| Formula | Symmetry | Case | Method | Phonon frequency ω of the strongest Raman-active mode with 50 < ω < 200 cm⁻¹ [cm⁻¹] | Differential Raman cross-section per unit volume of the most intense peak between 50 and 200 cm⁻¹ [10⁻⁹ per cm and steradian] | Total Raman efficiency S_tot in the 50–200 cm⁻¹ window without LO lines [10⁻⁹ per cm and steradian] | Integrated intensity of the dominant Raman line in the 50 to 200 cm⁻¹ window normalised to the sum over all lines above 50 cm⁻¹ (LO lines excluded) [%] | ω_max(Γ) without LO-TO splitting [cm⁻¹] |
|---|---|---|---|---|---|---|---|---|
| orthorhombic CsSrI3 | Cmcm | window: 50 200 | r2SCAN+rVV10 | 87 | 40.0 | 62.8 | 64 | 137 |